Computed values

monoclinic TbInZrS₅ (C2/m, no. 12) | r²SCAN+rVV10 (remark: 4f levels left out) | calculated band gap: 1.15 eV
orthorhombic Ta₅Si₄ (Pnma, no. 62) | r²SCAN | energy of formation: -0.52 eV per atom
CuAl2PN4 (Pnma) | r²SCAN | net moment: 0.00 μB per atom
(101̄)-oriented monoclinic Tc₂OBr₂Cl₄ surface (C2/m, no. 12) | r²SCAN+rVV10 | surface energy: 0.17 J/m²
orthorhombic CrRuTe₃ (Imm2, no. 44) | r²SCAN+rVV10 | volume: 23.0 Å³ per atom
monoclinic Mn₂CoAl₃ (C2/m, no. 12) | r²SCAN | bulk modulus: 120 GPa
Cu2Ni5O8 (I4/m) | r²SCAN+U | shear modulus: 82 GPa | Young's modulus: 214 GPa
tetragonal Nb₃MnC (P4/nmm, no. 129) | r²SCAN | density: 7.73 g/cm³ | cohesive energy: 6.26 eV/atom | states at Fermi level: 0.494 per eV per atom